Within DFT (PBEsol), CaInCl₃ [Cmcm] is found to have a S-wave velocity of the polycrystalline material of 1.752 km/s and a θ_D^el of 193.9 K.
Within DFT (PBEsol), La₄Sb₃As [Pm3̄m] is found to have a S-wave velocity of the polycrystalline material of 2.275 km/s and a θ_D^el of 236.5 K.
Within DFT (PBEsol), CsMgAuSeS [C2/m] is found to have a S-wave velocity of the polycrystalline material of 1.247 km/s and a θ_D^el of 137.7 K.
Within MACE-MPA-0 (machine-learned potential), Ba₃SrNi₄Si₄ [I4mm] is found to have a S-wave velocity of the polycrystalline material of 1.684 km/s and a θ_D^el of 187.4 K.